Simulation summary

ordered HfVS0.5Se3.5 (space group No. 156) by r²SCAN+D3(BJ) -> net spin moment 0.17 μB/atom
Ni5Ba6O15 (space group No. 155) by optB88-vdW -> net spin moment 0.08 μB/atom
U2Ni3Al (space group P63/mmc), +1.6% uniaxial strain along [11-20] by PBEsol -> net spin moment 0.37 μB/atom
AgCo8 (space group No. 139) by r2SCAN -> net spin moment 1.67 μB/atom
La3GdO (space group No. 123) by PBEsol+U -> net spin moment 0.00 μB/atom
NiPt4Mn3 (space group No. 65), uniaxial strain ε = +1.2% along [100] by PBEsol -> net spin moment 0.00 μB/atom
Pt5Mn3 (space group No. 10), +1% (001) biaxial strain, out-of-plane dimension fixed by HISS -> net spin moment 0.00 μB/atom
FeCaSrBaO6 (space group No. 129) by PBEsol -> net spin moment 0.40 μB/atom
Sn2Mn2Ba (space group No. 139) by optB86b-vdW -> net spin moment 0.00 μB/atom
Mn6Al2BC (space group R-3m) by r2SCAN -> net spin moment 1.86 μB/atom
FeLaO3 (space group No. 62) by r2SCAN -> net spin moment 0.83 μB/atom; vs experiment: saturation moment per atom 0.0088 μB (orthorhombic perovskite, single crystal, in a saturating field, weak ferromagnetic moment of canted antiferromagnet, bulk)
NiPt2Co3 (space group No. 156) by HSE06 -> net spin moment 1.33 μB/atom
Al2Fe3Si (space group No. 164), +2% (0001) biaxial strain by LDA -> net spin moment 0.17 μB/atom
Ni7Cr (space group No. 225) by PBEsol -> net spin moment 0.59 μB/atom
Ga6NiEu (space group No. 123) by LDA (VWN) -> net spin moment 0.85 μB/atom
SnNiAu3Pt3 (space group No. 38) by PBEsol -> net spin moment 0.04 μB/atom